Calculated properties

Task: estimate the r²SCAN result for an O atom (bonded to 3 In and 1 Ga; 3.62 Å from the defect) at interstitial H (charge +1; as a hydroxyl; nearest metals Ga at 2.4 Å, In at 2.6 Å, In at 2.7 Å, In at 2.8 Å and In at 3.1 Å) in amorphous In-Ga-Zn oxide (In:Ga:Zn = 2:1:3) (remark: such values missed their lab check; a learned potential made the glass).
Answer: quadrupole coupling C_Q of ¹⁷O -2.91 MHz and field-gradient asymmetry η 0.70

Task: estimate the ωB97X-D3(BJ) result for gaseous TaCl5(C2H4) (name: pentachloro(ethylene)tantalum).
Answer: largest Cl-Ta-Cl angle 170 degrees

Q: What does ωB97M-V/SMD//B3LYP-D4 give for the second intermediate in the aqueous cleavage of the Si-N bond of SiCl(OH)2-NHSiH3 (a cluster model of nitride with leftover Cl) by H3PO4 (3 further explicit waters, etchant at 1 mol/L, associative path; at this point: adduct)?
A: The Si-N Wiberg bond order (bond to the leaving group) is 0.43, the intrinsic atomic orbital charge on the central Si is 1.75 e and the intrinsic atomic orbital charge on the leaving N is -0.93 e.

Q: What does HSE06-D3(BJ)//r2SCAN+rVV10 give for the etch step (*Si)2(*SiH)GeH + H2O2(g) → (*Si)(*SiH)GeH(OH) + *Si(OH) (H2O2 breaking the Ge-Si back bond; Ge in place of the reacting Si atom) on Si(100)-(2×1) passivated with one H per dimer atom (two per dimer) (A = 1.18 nm² per surface cell) (remark: not checked against measurements)?
A: The adsorption energy before reaction (negative if bound) is -0.27 eV and the reaction energy (from the separated reactants to the product) is -3.27 eV.

Q: What does HSE06 on r2SCAN+rVV10 geometries give for monoclinic (P21/c) ZrO2 with Gd on 6.25% of the cation sites and compensating vacancies on 1.56% of the O sites (clamped to the polar phase's (111) plane at +2% biaxial strain, in its own lowest orientation, one quasi-random Zr30Gd2O63 cell) (remark: not checked against measurements; 4f levels left out)?
A: The highest filled level relative to the polar Pca21 film's (aligned at the anions) is -0.16 eV and the lowest empty level relative to the polar Pca21 film's (aligned at the anions) is -0.08 eV.

Task: estimate the RPBE ΔSCF on r2SCAN+rVV10 geometries result for a surface Mo atom (bonded to 10 Mo, and to P of the adsorbate; level with the adsorbate-free surface's top heavy atom; one of 2 alike) beside reacted PCl3 (split into P (on Mo) and 3 × Cl (on Mo)) on pristine molybdenum (110) substrate (coverage 0.89 × 10¹⁴ cm⁻²) (remark: its lab check passed, but had no case like this; other products may be lower).
Answer: core-level Mo 3d5/2 binding energy (from the Fermi level, calibrated to one measured line) 227.70 eV and core-level Mo 3d5/2 binding-energy shift (relative to the substrate's own line) -0.20 eV

Task: estimate the ωB97M-V/SMD//B3LYP-D4 result for the oxidation by aqueous H2O2 of the Si–Si bond in silicon modeled as a SiH(SiH3)2–SiH3 cluster (explicit solvation by 3 extra waters, 1 molar etchant, oxidation in more than one elementary step) (remark: this method missed its lab check).
Answer: electronic energy of the reactant complex relative to the separated reactants -22.7 kJ/mol, electronic energy of the first transition state relative to the separated reactants (Si-O forms and 2 H transfers) 51.5 kJ/mol, electronic energy of the intermediate relative to the separated reactants (with the bond whole) 49.5 kJ/mol, electronic energy of the second transition state relative to the separated reactants (Si-O forms, Si-Si breaks, O-O breaks and H transfer) 79.0 kJ/mol and electronic energy of the product complex relative to the separated reactants -508.8 kJ/mol

Task: estimate the PBEsol ΔSCF on HSE06 geometries result for a Zr atom (bonded to 6 O at 1.99 to 2.20 Å; 2.4 Å from the defect's centre; 3.8 Å into the orthorhombic Hf0.5Zr0.5O2 from the interface) at an O vacancy (charge +2; 3.0 Å into the orthorhombic Hf0.5Zr0.5O2 from the interface) in a stack of Hf0.5Zr0.5O2 (orthorhombic, (100) orientation) on SiO2 (amorphous) (remark: atoms' shifts narrowly missed their lab check; one small model of the interface; the alloy is an ordered stand-in).
Answer: core-level Zr 3d binding-energy shift (relative to the mean line inside the orthorhombic Hf0.5Zr0.5O2 without the defect) 0.28 eV, initial-state part of the Zr 3d shift (relative to the mean line inside the orthorhombic Hf0.5Zr0.5O2 without the defect) 0.27 eV and final-state (screening) part of the Zr 3d shift (relative to the mean line inside the orthorhombic Hf0.5Zr0.5O2 without the defect) 0.01 eV